DFT results

Zn₆SeSTe₄ (I222) by PBEsol -> shear modulus (VRH average) 30.69 GPa, aggregate Young's modulus Y (VRH) 79.02 GPa, Poisson's ratio (Voigt–Reuss–Hill average) 0.287, vL (polycrystal) 4.098 km/s, vt (polycrystal) 2.239 km/s
CsMg₄Sb₃ (P4/mmm) by MACE-MPA-0 (machine-learned potential) -> shear modulus (VRH average) 13.19 GPa, aggregate Young's modulus Y (VRH) 33.64 GPa, elastic stiffness coefficient c11 48.58 GPa, elastic stiffness coefficient c12 16.35 GPa, elastic stiffness coefficient c13 14.48 GPa, elastic stiffness coefficient c33 38.39 GPa
Pb3ZnSTe3 (R3m) by PBEsol -> shear modulus (VRH average) 13.15 GPa, aggregate Young's modulus Y (VRH) 36.40 GPa, elastic stiffness coefficient c11 66.17 GPa, elastic stiffness coefficient c12 47.80 GPa, elastic stiffness coefficient c13 41.72 GPa, elastic stiffness coefficient c33 74.29 GPa
HfZr2VN4 (P-6m2) by PET-MAD-S 1.6 (machine-learned potential) -> shear modulus (VRH average) 169.7 GPa, aggregate Young's modulus Y (VRH) 413.5 GPa, elastic stiffness coefficient c11 480.1 GPa, elastic stiffness coefficient c12 125.2 GPa, elastic stiffness coefficient c13 107.4 GPa, elastic stiffness coefficient c33 566.9 GPa
Sc₂N (I4₁/amd) by PET-OMat-S (machine-learned potential) -> shear modulus (VRH average) 73.61 GPa, aggregate Young's modulus Y (VRH) 180.9 GPa, elastic stiffness coefficient c11 214.4 GPa, elastic stiffness coefficient c12 66.60 GPa, elastic stiffness coefficient c13 68.99 GPa, elastic stiffness coefficient c33 168.8 GPa
NbTaW₂Si₂ (Fmm2) by PET-OMat-S (machine-learned potential) -> shear modulus (VRH average) 114.7 GPa, aggregate Young's modulus Y (VRH) 296.3 GPa, Poisson's ratio (Voigt–Reuss–Hill average) 0.291, vL (polycrystal) 5.584 km/s, vt (polycrystal) 3.030 km/s, elastic Debye temperature θD 404.1 K
In₃Ga₄SbAs₆ (Cm) by PBEsol -> shear modulus (VRH average) 32.26 GPa, aggregate Young's modulus Y (VRH) 81.83 GPa, Poisson's ratio (Voigt–Reuss–Hill average) 0.268, Vickers hardness predicted by an empirical model 4.872 GPa, vL (polycrystal) 4.299 km/s, vt (polycrystal) 2.419 km/s
Be4Te3O (P-43m) by PBEsol -> shear modulus (VRH average) 46.62 GPa, aggregate Young's modulus Y (VRH) 116.6 GPa, elastic stiffness coefficient c11 118.6 GPa, elastic stiffness coefficient c12 57.33 GPa, elastic stiffness coefficient c44 61.79 GPa, Poisson's ratio (Voigt–Reuss–Hill average) 0.250